Simulation summary

Q: What does PBEsol give for Ni6GeAs in P4/mmm?
A: The c33 is 311.8 GPa, the c44 is 101.0 GPa, the Poisson's ratio (Hill) is 0.319, the polycrystalline longitudinal elastic wave velocity v_l is 5.945 km/s, the shear sound speed (polycrystalline) is 3.067 km/s and the Θ_D (elastic) is 459.7 K.

Q: What does PBEsol give for otavite (CdCO3) (at 6 GPa)?
A: The c33 is 120.1 GPa, the c44 is 42.84 GPa, the Poisson's ratio (Hill) is 0.368, the polycrystalline longitudinal elastic wave velocity v_l is 5.873 km/s, the shear sound speed (polycrystalline) is 2.685 km/s and the Θ_D (elastic) is 406.8 K.

Q: What does PBEsol give for TaZrB4 in P6/mmm?
A: The c33 is 474.2 GPa, the c44 is 259.4 GPa, the Poisson's ratio (Hill) is 0.178, the polycrystalline longitudinal elastic wave velocity v_l is 8.050 km/s, the shear sound speed (polycrystalline) is 5.040 km/s and the Θ_D (elastic) is 779.7 K.

Task: estimate the WC result for KLiTe (potassium lithium telluride) in P-6m2.
Answer: c33 29.02 GPa, c44 9.00 GPa, Poisson's ratio (Hill) 0.230, polycrystalline longitudinal elastic wave velocity v_l 3.404 km/s, shear sound speed (polycrystalline) 2.016 km/s and Θ_D (elastic) 210.9 K

Task: estimate the PBEsol result for B2Al4P3As3 in P3m1.
Answer: c33 232.9 GPa, c44 36.92 GPa, Poisson's ratio (Hill) 0.274, empirically estimated Vickers hardness 7.128 GPa, polycrystalline longitudinal elastic wave velocity v_l 6.734 km/s and shear sound speed (polycrystalline) 3.758 km/s

Q: What does SG4 give for CuNi2AuN in P4/mmm?
A: The c33 is 314.6 GPa, the c44 is 65.70 GPa, the ħω_p (directional average) is 3.520 eV, the intraband plasma frequency ω_p (E ∥ ab) is 3.977 eV, the Drude plasma frequency for light polarized along c is 2.353 eV and the direction-averaged ρλ is 13.01 10⁻¹⁶ Ω m².

Task: estimate the PBEsol result for La2InCuSi2 in P-6m2.
Answer: c33 99.24 GPa, c44 53.24 GPa, ħω_p (directional average) 2.946 eV, intraband plasma frequency ω_p (E ∥ ab) 3.413 eV, direction-averaged ρλ 19.45 10⁻¹⁶ Ω m² and ab-plane ρ × λ 14.88 10⁻¹⁶ Ω m²

Task: estimate the HSE06 result for LaIrGeN in P4/nmm.
Answer: c33 330.1 GPa, c44 71.60 GPa, Poisson's ratio (Hill) 0.290, polycrystalline longitudinal elastic wave velocity v_l 5.163 km/s, shear sound speed (polycrystalline) 2.808 km/s and Θ_D (elastic) 360.5 K